| compound | space group | case | method | remark | result |
|---|---|---|---|---|---|
| m-HfO2 | - | titanium–yttrium complex (Ti_{Hf}–Y_{Hf}), lowest formation energy configuration for each q | DFT (r2SCAN) | the pair may not be bound; the supercell may bias an open shell's anisotropy; not checked against measurements | slope of the formation energy with tensile biaxial strain in the (001) plane (charge -2, Fermi level at the valence band top) -138 meV/%; slope of the formation energy with tensile strain under uniaxial stress along [100] (charge -2, Fermi level at the valence band top) -110 meV/% |
| CH2OH adsorbed on a (10-15) ruthenium surface already carrying 1.8 acetylacetonate groups per square nanometer | - | 1.69 nm² cell, acac: acetylacetonate | rev-vdW-DF2 | - | shortest bond from adsorbate C to surface Ru 2.09 Å; shortest bond from adsorbate O to surface Ru 2.14 Å; C-H bond length within the adsorbate 1.10 Å; C-O bond length within the adsorbate 1.45 Å; O-H bond length within the adsorbate 1.03 Å |
| amorphous oxide of In and Ga in the atomic ratio 2:1 | - | hydroxyl's O at interstitial H (charge +1) | r2SCAN with a full core hole | such values missed their lab check; a learned potential made the glass; some sites include a lasting rearrangement of the glass | shift of the onset of the O K-edge absorption (relative to the same atom without the defect, mean over 33 sites) 1.76 eV; shift of the onset of the O K-edge absorption (relative to the same atom without the defect, lowest of 33 sites) 1.06 eV; shift of the onset of the O K-edge absorption (relative to the same atom without the defect, highest of 33 sites) 2.39 eV; scatter (1σ) of the shift of the onset of the O K-edge absorption (over 33 sites) 0.33 eV; shift of the onset of the O K-edge absorption (relative to the same atom without the defect, mean over the 7 sites where it's bonded to 2 In) 1.42 eV; shift of the onset of the O K-edge absorption (relative to the same atom without the defect, mean over the 4 sites where it's bonded to 2 In and 1 Ga) 1.99 eV |
| amorphous oxide of In and Zn in the atomic ratio 1:2 | - | O atom (bonded to 2 In and 1 Zn; 1.52 Å from the defect) at interstitial H (charge -1; as a hydroxyl; nearest metals Zn at 2.3 Å, Zn at 2.5 Å, In at 2.6 Å, In at 2.6 Å and In at 2.8 Å) | DFT (r2SCAN) | not checked against measurements; a learned potential made the glass; it may ionize in a larger cell; metals trap two of the electrons, and in HSE06 such forms are almost never as stable as charge +1; includes a lasting rearrangement of the glass; without the cell's charged background, about 0.2 eV higher per unit of positive charge; with the core hole its sign may differ | initial-state O 1s binding-energy shift (relative to its element's mean in the defect-free film) -0.28 eV; initial-state O 1s binding-energy shift (relative to the same atom without the defect) 0.43 eV |
| otherwise clean GaN(10-10) | - | reaction H* + H* → H2(g) (recombinative desorption) at two bonded surface atoms (B-H and N-H), 1.32 nm² cell | transition-state theory on HSE06-D3(BJ)//r2SCAN+rVV10 | r2SCAN+rVV10 missed its lab check on barriers | log10 of the rate constant of crossing the barrier in s⁻¹ (700 °C) 3.4; log10 of the rate constant of crossing the barrier in s⁻¹ (900 °C) 5.1; log10 of the rate constant of crossing the barrier in s⁻¹ (1100 °C) 6.3 |
| S at the Σ3 (111)[1-10] symmetric tilt grain boundary of bcc W | - | W substitutional site, 2.0 Å off the boundary plane, 1 solute/0.70 nm² | DFT (r2SCAN) | this method missed its lab check | segregation energy from a substitutional site in bulk W (negative if bound) -1.50 eV |
| Zn_Hf defect near the interface between amorphous HfO2 and the amorphous InGa3Zn2O8 beneath it | - | distance to interface 1 = 1.7 Å, in a-HfO2, O coordination number 6 | hybrid DFT (HSE06) | one site in one model; a metastable level; not converged with the cell's size; this method missed its lab check; includes rebonding | vertical level above valence band of amorphous InGa3Zn2O8 (charge -1 to -2) 3.71 eV; relaxation energy after the vertical transition (charge -1 to -2) 2.07 eV; mass-weighted displacement ΔQ between the charge states (-1/-2) 7.8 amu^½ Å |
| zinc-blende SiGe | F-43m | Zn on Si's site, an ordered alloy, charge -1, spin 1/2, about Cs symmetry, nucleus: Ge with 3 Si at 2.38 to 2.39 Å and 1 Zn at 2.50 Å, with the most spin | PBEsol on HSE06 geometries | probably depends on the cell's size; the isotropic part lacks core polarization | isotropic ⁷³Ge hyperfine coupling a -24.3 MHz; axial ⁷³Ge hyperfine coupling b (A∥ = a + 2b) -7.67 MHz |
| first transition state in the aqueous cleavage of the Si-C bond of SiF3-CH2SiH3 (a cluster model of SiC or SiCO) by HF with H3O⁺ | - | 3 further explicit waters, etchant at 1 mol/L, its parts already together, associative path; at this point: Si-F forms and H transfer | ωB97M-V/SMD//B3LYP-D4 | - | Si-C Wiberg bond order (bond to the leaving group) 0.81; intrinsic atomic orbital charge on the central Si 1.98 e; intrinsic atomic orbital charge on the leaving C -1.14 e; Si-F Wiberg bond order (forming bond) 0.19 |
| reaction CH3OH* → CH3* + OH* on Rh(211) precovered with 1.7 hfac per nm² | - | 1.78 nm² cell, hfac: hexafluoroacetylacetonate | harmonic transition-state theory on optB88-vdW//rev-vdW-DF2 | the same calculation in rev-vdW-DF2 missed its lab check on clean surfaces' barriers; the layer has a lower arrangement that the search missed; the search may have missed a lower arrangement of the layer | log10 of the forward rate constant in s⁻¹ (200 °C) -1.6; log10 of the forward rate constant in s⁻¹ (300 °C) 1.1; log10 of the forward rate constant in s⁻¹ (400 °C) 2.9; log10 of the backward rate constant in s⁻¹ (300 °C, per site at unit coverages) -4.5 |
| amorphous indium gallium zinc oxide with an atomic ratio of In:Ga:Zn = 10:1:1 | - | O atom (neighbours Zn at 2.05 Å (which has 4 O), In at 2.21 Å (5 O), In at 2.22 Å (5 O), In at 2.27 Å (5 O); 1.64 Å from the defect) at an O vacancy (charge +2; the missing O was bonded to 2 In and 1 Zn; nearest metals Zn at 1.9 Å, In at 2.2 Å, In at 2.3 Å, In at 3.2 Å and In at 3.5 Å) | r2SCAN with a full core hole | such values missed their lab check; a learned potential made the glass | shift of the onset of the O K-edge absorption (relative to the same atom without the defect) 0.11 eV; shift of the centroid of the O K-edge absorption (relative to the same atom without the defect) -0.13 eV |
| α-cristobalite SiO2(101) surface with 4.9 single silanol groups/nm² | - | reaction O-H* + SiH2Me2 → O-SiHMe2* + H2 (first ligand exchange), in-plane supercell area of 1.63 nm² | transition-state theory on HSE06-D3(BJ)//r2SCAN+rVV10 with a CCSD(T) cluster correction | r2SCAN+rVV10 missed its lab check on barriers | log10 of the rate constant of crossing the barrier in s⁻¹ (from the adsorbed state, 300 °C) -3.1; log10 of the rate constant of crossing the barrier in s⁻¹ (from the adsorbed state, 400 °C) -0.9 |